{"compound": "Cu₂InBSe₄", "space_group": "I-4", "method": "PBEsol, with HSE06's band energies", "product of the electron mobility and the 3/2 power of the relative DOS effective mass [cm²/Vs]": 74, "electron mobility along the c axis of a tetragonal, trigonal or hexagonal crystal [cm²/Vs]": 1200}
{"compound": "SrTiN2", "space_group": "P4/nmm", "method": "PBEsol, with HSE06's band energies", "product of the electron mobility and the 3/2 power of the relative DOS effective mass [cm²/Vs]": 190, "weighted hole mobility μ(m*_DOS/m_e)^(3/2) [cm²/Vs]": 100, "basal-plane hole mobility (tetragonal, trigonal or hexagonal crystal) [cm²/Vs]": 82, "electron mobility along the c axis of a tetragonal, trigonal or hexagonal crystal [cm²/Vs]": 1, "ambipolar carrier mobility [cm²/Vs]": 95}
{"compound": "MgGa₂SnN₄", "space_group": "I-42m", "method": "PBEsol, with HSE06's band energies", "product of the electron mobility and the 3/2 power of the relative DOS effective mass [cm²/Vs]": 140, "c-axis electron mobility [cm²/Vs]": 1700}
{"compound": "CsErO₂", "space_group": "P6₃/mmc", "method": "PBEsol, with HSE06's band energies", "product of the electron mobility and the 3/2 power of the relative DOS effective mass [cm²/Vs]": 63, "electron mobility along the c axis of a tetragonal, trigonal or hexagonal crystal [cm²/Vs]": 33}
{"compound": "ordered Mg₀.₂₅Zn₀.₇₅Se", "space_group": "I-42m", "method": "PBEsol, with HSE06's band energies", "product of the electron mobility and the 3/2 power of the relative DOS effective mass [cm²/Vs]": 37, "c-axis electron mobility [cm²/Vs]": 580}
{"compound": "Rb₂CdSnTe₄", "space_group": "I-42m", "method": "PBEsol, with HSE06's band energies", "product of the electron mobility and the 3/2 power of the relative DOS effective mass [cm²/Vs]": 19, "c-axis electron mobility [cm²/Vs]": 85}
{"compound": "BiScO3", "space_group": "R3c", "method": "PBEsol, with HSE06's band energies", "product of the electron mobility and the 3/2 power of the relative DOS effective mass [cm²/Vs]": 59, "c-axis electron mobility [cm²/Vs]": 28}
{"compound": "Zn2SeS", "space_group": "P-4m2", "method": "PBEsol, with HSE06's band energies", "product of the electron mobility and the 3/2 power of the relative DOS effective mass [cm²/Vs]": 36, "weighted hole mobility μ(m*_DOS/m_e)^(3/2) [cm²/Vs]": 34, "basal-plane hole mobility (tetragonal, trigonal or hexagonal crystal) [cm²/Vs]": 68, "electron mobility along the c axis of a tetragonal, trigonal or hexagonal crystal [cm²/Vs]": 520, "ambipolar carrier mobility [cm²/Vs]": 111}
{"compound": "LiBaP", "space_group": "P-6m2", "method": "PBEsol, with HSE06's band energies", "product of the electron mobility and the 3/2 power of the relative DOS effective mass [cm²/Vs]": 24, "electron mobility along the c axis of a tetragonal, trigonal or hexagonal crystal [cm²/Vs]": 220, "conduction-band valley factor": 1.4}
{"compound": "Hg2CdZnS4", "space_group": "I-42m", "method": "PBEsol, with HSE06's band energies", "product of the electron mobility and the 3/2 power of the relative DOS effective mass [cm²/Vs]": 33, "electron mobility along the c axis of a tetragonal, trigonal or hexagonal crystal [cm²/Vs]": 690}
{"compound": "chalcopyrite NaPN₂", "space_group": "I-42d", "method": "PBEsol, with HSE06's band energies", "product of the electron mobility and the 3/2 power of the relative DOS effective mass [cm²/Vs]": 38, "electron mobility along the c axis of a tetragonal, trigonal or hexagonal crystal [cm²/Vs]": 46}
{"compound": "BaZrN₂", "space_group": "P4/nmm", "method": "PBEsol, with HSE06's band energies", "product of the electron mobility and the 3/2 power of the relative DOS effective mass [cm²/Vs]": 85, "electron mobility along the c axis of a tetragonal, trigonal or hexagonal crystal [cm²/Vs]": 0.0}
{"compound": "CuZn2InSe4", "space_group": "I-42m", "method": "PBEsol, with HSE06's band energies", "product of the electron mobility and the 3/2 power of the relative DOS effective mass [cm²/Vs]": 75, "electron mobility along the c axis of a tetragonal, trigonal or hexagonal crystal [cm²/Vs]": 1500}
{"compound": "BaCu₂O₂", "space_group": "I4₁/amd", "method": "PBEsol, with HSE06's band energies", "product of the electron mobility and the 3/2 power of the relative DOS effective mass [cm²/Vs]": 16, "weighted hole mobility μ(m*_DOS/m_e)^(3/2) [cm²/Vs]": 17, "basal-plane hole mobility (tetragonal, trigonal or hexagonal crystal) [cm²/Vs]": 3, "electron mobility along the c axis of a tetragonal, trigonal or hexagonal crystal [cm²/Vs]": 40, "ambipolar carrier mobility [cm²/Vs]": 11.7}
{"compound": "chalcopyrite ZGP", "method": "PBEsol, with HSE06's band energies", "product of the electron mobility and the 3/2 power of the relative DOS effective mass [cm²/Vs]": 400, "c-axis electron mobility [cm²/Vs]": 490}
{"compound": "calcite-type ScBO3", "space_group": "R-3c", "method": "PBEsol, with HSE06's band energies", "product of the electron mobility and the 3/2 power of the relative DOS effective mass [cm²/Vs]": 100, "electron mobility along the c axis of a tetragonal, trigonal or hexagonal crystal [cm²/Vs]": 20}
{"compound": "TbHI₂", "space_group": "R3m", "method": "PBEsol, with HSE06's band energies", "product of the electron mobility and the 3/2 power of the relative DOS effective mass [cm²/Vs]": 140, "c-axis electron mobility [cm²/Vs]": 26}